Computed values

crystal, system, functional, remark, result
InGaZnO4 in a low-density amorphous state at 4.75 g/cm³, "O atom (bonded to 1 In, 1 Ga and 1 Zn; 3.59 Å from the defect) at interstitial H (charge +1; as a hydroxyl; nearest metals Zn at 2.4 Å, Zn at 2.4 Å, Ga at 2.7 Å, In at 2.9 Å and Zn at 3.4 Å)", r²SCAN, such values missed their lab check; a learned potential made the glass, C_Q (e²qQ/h) of ¹⁷O 4.27 MHz; quadrupole asymmetry parameter η 0.58
bcc Mo, "Ge–vacancy pair, in the lowest form on its migration path", GGA-PBEsol, this method missed its lab check, "minimum principal component of the elastic dipole tensor (positive = expansive) -13.6 eV; P2, elastic dipole tensor eigenvalue with P1 ≤ P2 ≤ P3 (positive for expansion) -12.4 eV; P1 (elastic dipole principal values ordered P1 ≥ P2 ≥ P3, positive for dilatation of the crystal) -12.4 eV"